wurtzite GaN [P63mc], In on Ga's site next to Zn on Ga's site, charge 0, spin 1/2, about Cs symmetry, nucleus: Ga with 4 N at 1.93 to 1.96 Å, 5.04 Å from the atom with the most spin, mean of 2 alike
functional: PBEsol on HSE06 geometries
⁶⁹Ga quadrupole coupling constant: -6.07 MHz
atomic spin population (Voronoi partitioning): 0.002 electrons